DFT results

| compound | space group | system | method | remark | result |
|---|---|---|---|---|---|
| AgCuF6 | R-3, rhombohedral | +2.4% biaxial strain in the (11-20) plane | DFT-PBEsol | without LO-TO splitting | highest-frequency Γ mode without LO–TO splitting 531 1/cm |
| AlGa3N2Sb2 | P3m1, trigonal | - | DFT-HSE06 | - | computed band gap Eg 0.00 eV |